Simulation summary

formula	symmetry	case	method	remark	result
hydroxylated (0001) surface of hexagonal La2O3 with 10.0 OH groups per nm²	-	N atom (in C6H18N3Ti; bonded to 2 C and Ti; accepting an H bond from O; one of 3 alike) of the adsorbed product of the step O-H* + Ti(NMe2)4 → O-Ti(NMe2)3* + HNMe2, θ = 0.83 nm⁻²	r2SCAN ΔSCF on r2SCAN+rVV10 geometries	not checked against measurements; one of several forms of this termination; the surface is metastable, as it has a lower form; the product may have lower forms; a little less sure, as it converged slowly	shift in nitrogen 1s binding energy from that of nitrogen bonded to 2 C and Ti in gaseous tetrakis(dimethylamino)titanium -1.58 eV; final-state (screening) part of the N 1s shift (relative to N bonded to 2 C and Ti in gaseous Ti(NMe2)4) -0.79 eV
I adsorbed on the Si-terminated (112) surface of tetragonal WSi2 with 12.9 preadsorbed O atoms per nm²	-	A = 1.24 nm²	rev-vdW-DF2	the surface itself rearranges; may include a further rebuilding of the surface	net charge of the adsorbed species by Bader analysis -0.42 e; change in surface work function after adsorption 0.11 eV; highest harmonic vibrational frequency of the adsorbate 135 cm⁻¹
cubic yttrium oxide	Ia-3, cubic	Zn_{Y}, charge 0, spin 1/2, on the Y site with 6 O at a mean 2.28 Å, about C1 symmetry, nucleus: Y with 6 O at 2.23 to 2.37 Å, 2.37 Å from the atom with the most spin	PBEsol on HSE06 geometries	a lower, rearranged state exists; the isotropic part lacks core polarization	⁸⁹Y Fermi contact coupling a_iso 4.01 MHz; A_dip(⁸⁹Y) (A∥ = A_iso + 2A_dip) 0.08 MHz
Si0.5Ge0.5(100)-(2×1), with one Cl on each dimer atom	-	Al atom (in C2H6Al; bonded to 2 C, and to 2 Cl of the surface) of reacted AlMe3 (split into C2H6AlCl (with Cl from the slab, on Cl) and CH3 (on Si)), coverage 0.82 per nm²	r2SCAN on r2SCAN+rVV10 geometries	one random arrangement of the alloy; other products may be lower	net Bader charge of the aluminum atom in the ground state 2.29 e; Bader charge of Al with the core hole (hole charge included) 2.33 e; number of electrons gained by the adsorbate on core-hole formation from Bader analysis, which overestimates the charge transfer 0.39
the reactant complex of the gas-phase protolysis RuCl2(CO)3 + N2H4 → Ru(NH2NH)Cl(CO)3 + HCl	-	singlet	ωB97X-D3(BJ)	-	H–Cl distance (bond formed in the reaction) 2.42 angstrom; Mayer bond order for the hydrogen–chlorine bond established in the course of the reaction 0.08
AlN(0001), with three F for every four top Al atoms, after replacing 6.0 N per nm² by 3 F each	-	cell area 1.00 nm²	r2SCAN+rVV10	a rebuilt layer, which a real surface needn't reach; the polar slab has an unscreened field	valence band maximum of the slab's upper half relative to vacuum -7.52 eV; vacuum-referenced CBM projected on the upper half of the slab -3.14 eV
m-zirconia	-	Os_{Zr}, charge +3, spin 1/2, about C1 symmetry, nucleus: O with 1 Os at 1.94 Å and 3 Zr at 2.28 to 2.49 Å, 1.94 Å from the atom with the most spin	r2SCAN on HSE06 geometries	in a test radical the isotropic part was over 25% off the all-electron value	isotropic hyperfine interaction with the oxygen-17 nucleus -11.1 MHz; axial component of the ¹⁷O hyperfine tensor, (A∥ − A_iso)/2 -15.5 MHz
supported Pd_5 cluster on bare RuO2(110)	-	non-reacted adsorption configuration	DFT (PBEsol)	the same calculation in r2SCAN+rVV10 missed its lab check; the slab's magnetism may be an artefact	energy of the non-flat (heaped or upright) geometry referenced to the flat-lying geometry -0.82 eV
rhombohedral perovskite lanthanum aluminate	-	Sb_{Al}, lowest-energy configuration for each charge state	hybrid DFT (HSE06)	rough, as the host's stress is far from linear; not checked against measurements	relaxation volume in charge state 0 23.4 Å³; strain derivative of the formation energy in charge state 0 under tensile biaxial strain in the (001) plane -653 meV/%; strain derivative of the defect formation energy under uniaxial tension along [100], charge state 0 -144 meV/%
atomic N adsorbed on α-quartz SiO2(10-10) with 7.6 vicinal silanols per nm²	-	θ = 0.76 nm⁻²	r2SCAN+rVV10	at best metastable, as a reacted form is lower in r2SCAN+rVV10; a bond of the surface opens	net charge of the adsorbed species by Bader partitioning -0.67 e; E_vac(after adsorption) − E_vac(before adsorption) -0.02 eV; absolute value of the Hirshfeld magnetic moment on the adsorbate 0.68 μB
monoclinic hafnium oxide	-	Mg_{Hf}–Ti_{Hf} center, total magnetization (μB): 0 for q = -2, 1 for q = -3	hybrid DFT (HSE06)	the pair isn't bound at some charges; the host also self-traps holes; such energies were too low in their lab check	vertical photoluminescence energy for hole capture at charge -3 3.32 eV; E_abs for hole photoemission to the valence band from q = -2 (vertical) 5.45 eV
bare α-Al2O3(1-102)	-	etch step *OH + *OH → *O + H2O(g) (H2O forming from OH and a neighbouring OH; once the site has reacted with 2 HBr), 1.22 nm² cell	rev-vdW-DF2//r2SCAN+rVV10	not checked against measurements; other bonds change too; the initial surface may have a lower form	reaction energy (to the separated products, at the best site found) 2.68 eV
diamond cubic silicon	-	As_{Si}–As_{Si} center, total magnetization (μB): 1 for q = +1, 0 for q = 0	DD-r2SCAN	it has rearranged away from the named sites; the pair isn't bound at some charges; such values missed their lab check	vertical transition energy for radiative electron capture, initial charge state +1 0.21 eV; E_opt (vertical), electron photoionization to the conduction band from charge 0 1.01 eV; vertical photoluminescence energy for hole capture at charge 0 0.13 eV; E_abs for hole photoemission to the valence band from q = +1 (vertical) 0.94 eV
TiSi2 (titanium disilicide)	Fddd, orthorhombic	Y_{Si}	DFT (r2SCAN)	-	Y Bader charge 1.20 e; Y site moment, m(Y) 0 μB; V_rel 16.9 Å³; minimum Y-Ti distance 2.72 angstrom; minimum Y-Si distance 2.76 angstrom
the transition state of the gas-phase protolysis Ni(CH2CHCH2)Cp + HN(CH3)2 → Ni(N(CH3)2)Cp + CH3CHCH2	-	triplet path	ωB97X-D3(BJ)	-	bond-breaking Ni···C distance 2.25 angstrom; Mayer bond order of the breaking Ni–C bond 0.68; bond-breaking H···N distance 1.39 angstrom; Mayer bond order of the breaking H–N bond 0.29; incipient Ni–N bond distance 1.96 angstrom; Mayer bond order of the forming Ni-N bond 0.60
Si2N2O	Cmc21	C on N's site, net spin 1 μB at charge 0 and 0 μB at charge -1	DD-r2SCAN	-	charge-state transition level (0/-) referenced to the VBM 3.65 eV; charge-state transition level (0/-) under the CBM 4.40 eV
Ta2O5 in the amorphous state	-	reaction Ta-O + H2S → Ta-SH + H-O of one molecule with one Ta-O bond, scission of one 1.94 Å bond chosen for its low-energy product, with 6 O around the attacked tantalum and 2 Ta subtending 133° at the leaving oxygen	r2SCAN+rVV10	not checked against measurements; a learned potential made the glass; other bonds change too; the search is unsure in glasses with a metal	encounter complex energy relative to the infinitely separated molecule and glass 0.11 eV
ZrN (100) surface, bare before adsorption, with 1.2 × 10¹⁴ Cl atoms/cm² adsorbed	-	reaction Cl(g) → Cl(surface), cell area 0.84 nm²	r2SCAN+rVV10	not checked against measurements	mean energy of reaction for building up this coverage from zero -4.85 eV
wurtzite GaN with Zn on 12.5% of the cation sites and Ge on 12.5% of the cation sites	-	stress-free, one quasi-random Ga36Zn6Ge6N48 cell, uniform polarization reversal through the layered hexagonal structure	HSE06 on r2SCAN+rVV10 geometries	-	theoretical electronic band gap (at the transition state) 2.0 eV
the reaction O2* → 2 O* on Ru(10-15) precovered with 1.2 dmbd per nm²	-	1.69 nm² cell, dmbd: 2,3-dimethylbutadiene	RPBE//rev-vdW-DF2	any barrier to entering the layer is left out	apparent activation energy relative to the gas-phase reactant -2.25 eV
a free-standing (-111) film of 6 cation layers cut from monoclinic (P21/c) ZrO2	-	2×1 cell, bare, doped with 1 Si for Zr per 89 Å² cell, dopants in the outermost cation layer	one-shot HSE06 on r2SCAN+rVV10 orbitals and geometries	not checked against measurements	energy of solution of silicon from α-cristobalite, releasing monoclinic ZrO2 0.850 eV per Si
Si-site Al substitution at the coincidence interface joining tetragonal MoSi2(110) to Ru(0001)	-	interfacial solute density of one atom per 1.24 nm², 7:19 surface cells in coincidence at 4.2°, ruthenium layer strained by 1.6% and 1.3%	DFT (r2SCAN)	not checked against measurements; an idealized interface, with no sites tried inside the Ru	solute segregation energy to the energetically preferred site from a substitutional site in bulk MoSi2 (negative if bound) -0.10 eV
an O vacancy with added F near the interface of orthorhombic Hf0.5Zr0.5O2(100) on amorphous Al2O3	-	0.0 Å into the amorphous Al2O3 from interface 1	TASK	one site in one model; shallow levels aren't counted	stable charge q for EF at the VBM of orthorhombic Hf0.5Zr0.5O2 1 e; stable charge state with the Fermi level at the CBM of orthorhombic Hf0.5Zr0.5O2 -1 e
the reaction AlHI* → AlI* + H* on Al-terminated γ-TiAl(110)	-	-	harmonic transition-state theory on r2SCAN+rVV10//rev-vdW-DF2	the same calculation in rev-vdW-DF2 missed its lab check on barriers; no saddle, as the path falls straight to the products; the slab's lower magnetic state isn't used	log10(kf/s⁻¹) at 200 °C 10.8; log10(kf/s⁻¹) at 300 °C 11.1; log10(kf/s⁻¹) at 400 °C 11.3; log10 kb (s⁻¹ per site, unit coverages) at 300 °C 6.1
low-density amorphous InGaZnO4 (5.24 g/cm³)	-	H atom (neighbours Zn at 1.75 Å (which has 2 O), In at 1.90 Å (3 O); nearest O at 2.53 and 2.93 Å) at an O vacancy holding one H (charge 0; as H on metal; the missing O was bonded to 2 In, 1 Ga and 1 Zn; nearest metals Zn at 1.7 Å, Ga at 1.9 Å, In at 2.3 Å, In at 2.6 Å and In at 3.9 Å)	LAK on r2SCAN geometries	not checked against measurements; a learned potential made the glass; this form is never the stable one in HSE06	isotropic hyperfine constant A_iso of ¹H 114 MHz; principal value of A(¹H) with the smallest magnitude 107 MHz; principal ¹H hyperfine coupling constant of intermediate magnitude 108 MHz; A_max(¹H) (hyperfine principal value of largest magnitude) 128 MHz
single Au atom adsorbed on free-standing monolayer 2H-WSe2 under −2% biaxial strain	-	-	r2SCAN+rVV10	not checked against measurements	binding energy of the free neutral atom to the sheet (positive if bound) 0.94 eV
the first intermediate in the aqueous oxidation of the Si-H bond of SiF3-H by ClO⁻	-	3 further explicit waters, etchant at 1 mol/L, multistep oxidation; at this point: adduct	B3LYP-D4/C-PCM	-	Si-H bond distance (bond to the leaving group) 1.478 angstrom; internuclear separation R(Si–O) of the new bond 1.815 angstrom; angle between the newly formed bond and the leaving-group bond 81 deg
amorphous Ga-Zn oxide (Ga:Zn = 5:1)	-	Ga atom (bonded to 4 O; 3.75 Å from the defect) at an O vacancy (charge 0; the missing O was bonded to 3 Ga; nearest metals Ga at 1.6 Å, Ga at 1.6 Å, Ga at 2.9 Å, Zn at 3.7 Å and Ga at 3.7 Å)	DFT (r2SCAN)	not checked against measurements; a learned potential made the glass; with the core hole its sign may differ	initial-state chemical shift of the Ga 1s binding energy from its mean in the defect-free film -0.14 eV; Ga 1s binding energy shift without final-state effects, relative to the same atom in the absence of the defect 0.01 eV
GeTe (germanium telluride)	R3m, rhombohedral	polar rhombohedral structure, in biaxial tension in (10-10), equal strains in the plane, free along its normal	DFT (PBEsol)	past the first instability in r2SCAN	mean in-plane true stress σ∥ (biaxial ε = 6%) 3.49 GPa; mean in-plane true stress σ∥ (biaxial ε = 8%) 4.07 GPa; mean in-plane true stress σ∥ (biaxial ε = 10%) 4.43 GPa; mean in-plane true stress σ∥ (biaxial ε = 12%) 4.62 GPa; mean in-plane true stress σ∥ (biaxial ε = 14%) 4.76 GPa; mean in-plane true stress σ∥ (biaxial ε = 16%) 4.83 GPa
unmodified TiN (100) surface	-	ordered monolayer of the alcohol C18H38O (R-OH → RO* + ½ H2, R = octadecyl), surface density 4.48 molecules per nm², 2 in each cell	optB88-vdW on rev-vdW-DF2 geometries	this kind of calculation missed its lab check; such changes were mostly too negative; noisy by about 0.05 eV	work function change upon coating 0.12 eV
4H-silicon carbide	P63mc, hexagonal	Ir_{Si}, 4H polytype, charge 0, spin 1/2, on the hexagonal site of Si, about Cs symmetry, nucleus: Si with 4 C at 1.88 to 1.89 Å, 3.11 Å from the atom with the most spin	DD-PBE0 on HSE06 geometries	-	net unpaired spin inside the atomic Voronoi polyhedron 0.025 electrons
periclase (magnesium oxide)	-	B_{Mg}–Li_{Mg} center, charge 0, Cs symmetry, local vibrational mode: the 2nd highest of 4	DFT (r2SCAN)	its lab check passed, but had no case like this	harmonic wavenumber ν̃ 1091 cm⁻¹; mode wavenumber in the harmonic approximation (defect B as B-10 rather than B-11) 1130 cm⁻¹